First-principles data

At the EAM (force field) level, orthorhombic FeCoPtNi (space group Pmmm) (-1% uniaxial strain along [010]) shows a volume of 11.7 Å³ per atom.
According to GGA-PBE, ZrP2S6 (space group Fdd2) has a hole mass (harmonic mean over directions) of 1.503 m_e.